GGA-PBEsol run on copper indium telluride [R3m], point defect Cu_i⁰, 28-atom host supercell, chemical potentials taken from the elemental phases finished: energy of formation = 0.86 eV
TM run on Sc4RuCu2Ga [R-3m], neutral Ga vacancy, 32-atom cell, from the pure elements (remark: doubtful: it includes the strain energy of another functional's geometry) finished: energy of formation = 2.35 eV